{"formula": "In2AlSb3 (100)", "sg": "Pmmn", "case": "12.5 Å slab", "xc": "SOGGA", "surface energy [J/m2]": 0.5}
{"formula": "Co7Ga3", "sg": "C2/m", "xc": "optPBE-vdW", "net moment [μB/atom]": 0.7}
{"formula": "WSi3O8", "sg": "C222", "xc": "r²SCAN", "energy of formation [eV/atom]": -2.4}
{"formula": "LaYZnAl", "sg": "F-43m", "case": "neutral antisite Al on the Y sublattice, 32-atom host supercell", "xc": "MVS", "density of states within about 0.4 eV of the Fermi level [states/eV per atom]": 0.578}
{"formula": "Cs2PdS2 (010)", "sg": "Immm", "case": "14.7 Å slab", "xc": "r²SCAN", "ionization energy [eV]": 3.8}
{"formula": "Fe6CoPt", "sg": "Pmmm", "case": "Ru on the Co site, sublattice concentration 1/4", "xc": "r²SCAN", "substitution energy [eV]": 0.6}
{"formula": "Pb2HfRuO6 (100)", "sg": "I4/m", "case": "8.5 Å slab", "xc": "HSE06", "electron affinity [eV]": 4.0}
{"formula": "SnSi5Ge6", "sg": "P2", "case": "neutral Si interstitial, 24-atom cell", "xc": "HSE06", "remark": "doubtful", "net spin moment of the cell [μB]": 0.500, "largest spin moment on one atom [μB]": 0.035}
{"formula": "TaMo8 (110)", "sg": "I4/mmm", "case": "13.3 Å slab", "xc": "PBEsol", "density of states within about 0.2 eV of the Fermi level [states/eV per atom]": 0.764}
{"formula": "CrCo5Al4 (101)", "sg": "P4/mmm", "case": "11.1 Å slab", "xc": "r²SCAN", "net moment [μB/atom]": 0.5}
{"formula": "AgGaP2Se6", "sg": "P-31c", "case": "Ge on the Ga site, sublattice concentration 1/4", "xc": "rev-vdW-DF2", "substitution energy [eV]": 0.9}
{"formula": "Rb2LiRhBr6 (10-10)", "sg": "P-3m1", "case": "18.9 Å slab", "xc": "r²SCAN+rVV10", "surface energy [J/m2]": 0.2}